DFT results

Formula; System; Functional; Remark; Result
bare HfO₂(-111) slab of the monoclinic polymorph; "reaction SiCl3* → SiCl2* + Cl* (further dissociation; following Si2Cl6 → SiCl3* + SiCl3*; the grafted Si is bonded to one O of the surface; SiCl3 = trichlorosilyl), surface cell area 1.31 nm²"; RPBE//r²SCAN+rVV10; not checked against measurements; "forward activation energy, maximum minimum-to-transition-state rise 1.19 eV; back-reaction barrier (largest minimum-to-saddle climb) 0.68 eV"
α-cristobalite SiO2(101) with 4.9 single silanols per nm²; "reaction O-AlMe(OiPr)* + NH2 → O-Al(OiPr)(CH2)* + NH3 (hydrogen abstraction by a radical; following O-H* + AlMe2(OiPr) → O-AlMe(OiPr)* + CH4; the grafted Al is bonded to one O and one OH of the surface), 1.63 nm² cell"; r²SCAN+rVV10; "not checked against measurements; a higher saddle may lie on the way; a lower path may exist; depends by tenths of an eV on whether the radical is hydrogen-bonded; depends on whether the radical takes a hydrogen bond"; E(TS) − E(adsorbed reactants) 0.95 eV
amorphous SiO_x (x = 1.75) in a supercell of composition Si₄₀O₇₀; reaction Si-Si + NH3 → Si-NH2 + H-Si of one molecule with one Si-Si bond, at one representative 2.32 Å bond, attacked Si coordinated to 3 O and 1 Si, leaving Si coordinated to 2 O and 2 Si at 106°, 106° and 117° to that bond; PBE0-D3(BJ) on r²SCAN+rVV10 geometries; "barely checked against measurements; the glass is a bond-switching model; other bonds change too; probably about 0.2 eV too low, to judge by coupled cluster on molecules; includes the molecule's move from another atom, where it may react more easily; the search may have missed a lower form"; reaction barrier measured from the molecule's most stable state beside the bond 3.04 eV
hydroxylated wz-ZnO(0001) with 5.6 bridging OH per nm²; "reaction O-SnCl3* + H2O → O-SnCl2(OH)* + HCl (co-reactant's ligand exchange; following O-H* + SnCl4 → O-SnCl3* + HCl; the grafted Sn is bonded to one O and one OH of the surface), surface cell area 1.08 nm²"; RPBE//r²SCAN+rVV10; "r2SCAN+rVV10 missed its lab check on barriers; a higher saddle may lie on the way; the barrier may be largely the molecule's release from another site; the polar slab has an unscreened field; the saddle may be that of another motion"; "surface reaction barrier from the adsorbed reactant, E_act 1.10 eV; E_TS relative to separated reactants 0.30 eV; backward barrier from an intermediate 0.07 eV; ΔE‡_overall, largest rise from any state to a subsequent one, desorption step included 1.29 eV"
hydroxylated α-Al₂O₃(0001) (15.3 bridging OH nm⁻²); "reaction O-Ti(OiPr)3* + H2O → O-Ti(OH)(OiPr)2* + iPrOH (co-reactant's ligand exchange; following O-H* + Ti(OiPr)4 → O-Ti(OiPr)3* + iPrOH; the grafted Ti is bonded to one O and two OH of the surface), 1.37 nm² surface cell"; r²SCAN+rVV10; this method missed its lab check on barriers; "E(TS) − E(adsorbed reactants) 1.08 eV; TS energy relative to isolated reactants 0.26 eV; backward activation energy from the adsorbed product complex 0.65 eV; effective activation barrier E_eff (maximum height of any state above any preceding state, desorption included) 1.14 eV"
bare GaAs(110); "etch step (*AsH)(*Br)2GaBr → the surface without it + GaBr3(g) (GaBr3 leaving; once the site has reacted with 3 HBr), 1.35 nm² cell"; rev-vdW-DF2//r²SCAN+rVV10; "not checked against measurements; no saddle was found"; forward barrier height ΔE‡ 1.31 eV
otherwise H-terminated Si(001)-(2×1); reaction Sb(CH3)3(g) → Sb(CH3)2* + CH3* (dissociative adsorption) at the two atoms of one dimer (bare Si and bare Si), 2.36 nm² surface cell; HSE06-D3(BJ)//r²SCAN+rVV10; r2SCAN+rVV10 missed its lab check on barriers; "E(TS) − E(adsorbed reactants) 1.51 eV; TS energy relative to isolated reactants -0.23 eV; barrier ΔE‡ to the back reaction 3.03 eV"
Co(0001) with 7.1 Cl/nm² on the terrace; etch step *CoCl2 + *Cl → CoCl3(g) (the Co is an adatom, and takes Cl from the terrace), surface unit cell of 0.84 nm²; RPBE//r²SCAN+rVV10; not checked against measurements; E_act 0.16 eV
RuAl(110) with 1.0 Br per nm² on its terrace; etch step *RuBr + *Br → RuBr2(g) (the Ru is an adatom, and takes Br from the terrace), 1.00 nm² cell; r²SCAN+rVV10; "not checked against measurements; a higher saddle may lie on the way; r2SCAN+rVV10's magnetism here may be an artefact"; E_act 0.57 eV
otherwise uncovered Si₀.₅Ge₀.₅(001)-2×1, commensurate with the silicon lattice at −2.0% strain; "reaction NH* → N* + H* (decomposition of an adsorbed fragment; the group's H moves to a surface Ge atom that is bonded to its site) bridging neighbouring atoms of two dimers in one row (Si and Si), surface cell area 2.36 nm²"; HSE06-D3(BJ)//r²SCAN+rVV10; "r2SCAN+rVV10 missed its lab check on barriers; one random arrangement of the alloy; the surface rearranged as it relaxed"; "E_act 2.24 eV; ΔE‡_rev 1.51 eV"
amorphous AlOF; ligand transfer F* + Si(CH3)3(NMe2) → NMe2* + SiF(CH3)3, which hands NMe2 to a top Al atom (originally bonded to 4 F and 2 O), 1.39 nm² cell; RPBE//r²SCAN+rVV10; "r2SCAN+rVV10 missed its lab check on barriers; a lower path may exist; one site of one small amorphous model; the starting site has a lower form"; "forward activation barrier starting from the adsorbed reactant 2.37 eV; transition state energy with respect to the separated reactants 2.75 eV; backward barrier from the adsorbed product state 2.76 eV; max_(i<j) (E_j − E_i) along the reaction path, including desorption 2.75 eV"
diamond(110) otherwise covered with H; "reaction C2H2(g) → C2H2* (addition to dangling bonds; one C atom bonds to the bare site) at a bare C atom, H adsorbed on a neighboring C atom, simulation cell of 1.07 nm²"; rev-vdW-DF2//r²SCAN+rVV10; r2SCAN+rVV10 missed its lab check on barriers; "E(TS) − E(adsorbed reactants) 0.42 eV; TS energy relative to isolated reactants 0.19 eV; barrier ΔE‡ to the back reaction 0.61 eV; overall activation energy (maximum energy increase from any state to any later state) 0.42 eV"
(111) surface of germanium with every outermost atom terminated by a single hydrogen atom; "etch step (*Ge)2GeF2 + H2O(g) → (*Ge)GeF2(OH) + *GeH (H2O breaking the Ge-Ge back bond; once the site has reacted with 1 HF), 1.25 nm² supercell"; r²SCAN+rVV10; this method missed its lab check on barriers; "E(TS) − E(adsorbed reactants) 1.50 eV; TS energy relative to isolated reactants 1.14 eV; backward activation energy E_a,b 0.97 eV"
hydrogen-covered germanium (001) 2×1 surface; "reaction BH3(g) + H* → BH2* + H2(g) (exchange with a surface group; the two bonds swap partners) at a surface Sn atom next to Ge, surface cell area 2.56 nm²"; HSE06-D3(BJ)//r²SCAN+rVV10; "not checked against measurements; no saddle was found"; surface reaction barrier from the adsorbed reactant, E_act 1.06 eV
β-Si₃N₄(0001) terminated with 6.0 NH₂ and 6.0 NH groups per nm²; reaction N-H* + AlH3(NEtMe2) → N-AlH2(NEtMe2)* + H2 (first ligand exchange), 1.50 nm² surface cell; HSE06-D3(BJ)//r²SCAN+rVV10; r2SCAN+rVV10 missed its lab check on barriers; "E(TS) − E(adsorbed reactants) 1.10 eV; TS energy relative to isolated reactants 0.18 eV; backward activation energy from the adsorbed product complex 1.06 eV"
amorphous InGaZnO₄ with an areal OH density of 6.9 groups/nm²; "reaction O-TaCl4* + H2O → O-TaCl3(OH)* + HCl (co-reactant's ligand exchange; following O-H* + TaCl5 → O-TaCl4* + HCl; the grafted Ta is bonded to one O and one OH of the surface), surface cell area 1.16 nm²"; RPBE//r²SCAN+rVV10; "r2SCAN+rVV10 missed its lab check on barriers; a higher saddle may lie on the way; one patch of a glass that a learned potential made; other bonds change too"; forward activation energy, maximum minimum-to-transition-state rise 0.52 eV